Simulation summary

mBJ predicts that Rb2KGdI6 [C2] has a computed excess of the least direct gap over the band gap in mBJ of 0.05 eV.